Simulation summary

Ba₃NTe (space group #63) was studied in r2SCAN meta-GGA, where its enthalpy of formation equals -1.1 eV atom⁻¹.

Zn₃₀OTe₂₄S₅ (space group #8) was studied in HSEsol, where its enthalpy of formation equals -0.6 eV atom⁻¹.

O1-NiO₂ (space group #164) was studied in r²SCAN+U, where its enthalpy of formation equals -0.7 eV atom⁻¹.

Within r2SCAN meta-GGA, Cu₁₈Co₄Te₁₅ (space group #99) is found to have an enthalpy of formation of 0.0 eV atom⁻¹.

Within r2SCAN meta-GGA, Y₂RhCuAs₂ (space group #59) is found to have an enthalpy of formation of -1.1 eV atom⁻¹.

Within r2SCAN meta-GGA, Ta₆Ir₂Pt₅Sn₇ (space group #5) is found to have an enthalpy of formation of -0.6 eV atom⁻¹.

Within r2SCAN meta-GGA, KCr₂₂S₃₆ (space group #2) is found to have an enthalpy of formation of -1.0 eV atom⁻¹.

Co₁₂Zn₄N₃ (space group #229) was studied in r2SCAN meta-GGA, where its enthalpy of formation equals 0.0 eV atom⁻¹.

Cu₃MgGaGeO₆ (space group #5) was studied in r2SCAN meta-GGA, where its enthalpy of formation equals -1.6 eV atom⁻¹.

MgPt₄Ga (space group #139) was studied in r2SCAN meta-GGA, where its enthalpy of formation equals -0.6 eV atom⁻¹.

triclinic RbNbO₃ was studied in r2SCAN meta-GGA, where its enthalpy of formation equals -2.7 eV atom⁻¹.

Within r²SCAN+rVV10, Tl₃NbS₄ (space group #217) is found to have an enthalpy of formation of -0.8 eV atom⁻¹.

Within r2SCAN meta-GGA, RbCuZrS₃ (space group #63) is found to have an enthalpy of formation of -1.5 eV atom⁻¹.

Within r2SCAN meta-GGA, LuAg₄Sc₃S₈ (space group #160) is found to have an enthalpy of formation of -1.4 eV atom⁻¹.

Within r2SCAN meta-GGA, MoB2O6 (space group P2/m) is found to have an enthalpy of formation of -2.3 eV atom⁻¹.

Cu3VSe4 (space group Pmn21) was studied in r2SCAN meta-GGA, where its enthalpy of formation equals -0.5 eV atom⁻¹.

LiZr₃C₂O₂ (space group #166) was studied in r2SCAN meta-GGA, where its enthalpy of formation equals -2.0 eV atom⁻¹.

Within HSEsol, CsZr2N3 (space group I4/mmm) is found to have an enthalpy of formation of -1.4 eV atom⁻¹.

Within r2SCAN meta-GGA, HfWC₂ (space group #194) is found to have an enthalpy of formation of -0.6 eV atom⁻¹.

Within r²SCAN+rVV10, PbI₂ (space group #141) is found to have an enthalpy of formation of -0.7 eV atom⁻¹. When PbI2 (P-3m1) is measured, the formation enthalpy is -175 kJ/mol (298 K).

Within r²SCAN+rVV10, NH₄Mo₃S₆·NH₃ (space group #1) is found to have an enthalpy of formation of -0.6 eV atom⁻¹.

Within r2SCAN meta-GGA, Hf₂CuAl₉ (space group #123) is found to have an enthalpy of formation of -0.3 eV atom⁻¹.

Within r2SCAN meta-GGA, PdAu₂Se (space group #63) is found to have an enthalpy of formation of 0.0 eV atom⁻¹.

Within HSE06 hybrid DFT, Lu₄Sc₄GaAl₇O₂₄ (space group #88) is found to have an enthalpy of formation of -3.4 eV atom⁻¹.